Computed values

1. scheelite-type barium molybdate in I41/a, point defect Er_Mo, site fraction 1/4: DFT (PBEsol) substitution energy 4.52 eV
2. hexagonal InHf4C2As in P-6m2, (11-20) slab, slab thickness = 8.3 Å: r2SCAN meta-GGA mean NN distance 2.363 Å, z_max − z_min of the slab's atomic positions 7.646 Å, closest atom–atom distance 2.133 Å
3. two-layer pseudowollastonite (CaSiO3) in C2/c, Cr substituting for Si (site 2 of 2), 1 in 6: r2SCAN+rVV10 cell spin magnetic moment 2 Bohr magnetons, largest atomic spin magnetic moment 1.552 Bohr magnetons
4. monoclinic Nb2Ta2Ti3N7 in Cm: DFT (PBEsol) density of states within about 0.4 eV of the Fermi energy 0.508 states/eV per atom
5. Mg2ZnO3 in Cmmm, neutral Mg vacancy (site 3 of 3), 48-atom cell: HSE06 hybrid DFT (remark: doubtful: the moment doesn't fit the electron count, so bands are partly filled on this k-mesh) calculated maximum gap around the Fermi energy 3.949 eV, calculated energy gap between occupied and unoccupied states 0.000 eV, cell spin magnetic moment 1 Bohr magnetons, largest atomic spin magnetic moment 0.107 Bohr magnetons
6. hexagonal Pt3SrSi2 in P63/mmc, neutral point defect Si_Pt (12-fold site), 36-atom supercell, elemental reference states: DFT (PBEsol) (remark: doubtful) ΔEf 1.09 eV
7. TiNbCo2Si2 in Cm: MACE-MPA-0 (machine-learned potential) mixing energy relative to NbCoSi and TiCoSi in the R-3m structure 13.67 meV per atom
8. LaAu9Zn3 in P-1: SG4 density of states within about 0.4 eV of the Fermi energy 0.352 states/eV per atom
9. hexagonal Pd3Ta in P63/mmc, (10-10) slab, slab thickness = 14.2 Å: HSE03 (remark: doubtful: it includes the strain energy of another functional's geometry) surface energy γ 1.74 J/m2
10. orthorhombic MoW6 in Fmmm: DFT-LDA (remark: doubtful: it includes the strain energy of another functional's geometry) formation enthalpy 0.02 eV per atom
11. CuInTe2 in I-42d, Tl substituting for In, 1 in 10: DFT (PBEsol) substitution energy 0.59 eV
12. LaIn2BiSe4 in P2/m: HSE06 hybrid DFT calculated E_gap 0.46 eV